{"formula": "tungsten disilicide", "sg": "I4/mmm", "case": "isolated 0.68 nm thick (110) slab, 3 layers of atoms, upper face decorated with ordered nitrogen adatoms (5.6 nm⁻²), J ∥ [1-10], T = 300 K", "xc": "PBEsol on rescaled r²SCAN geometries", "remark": "not checked against measurements", "G_ball/W [G₀/nm]": 6.20, "Sharvin conductance per unit area [×10¹⁵ S/m²]": 0.705, "ballistic conductance per unit area relative to bulk": 5.13, "σ/σ_bulk (same constant τ)": 2.29, "ballistic conductance relative to the clean film along the same crystal direction": 0.845}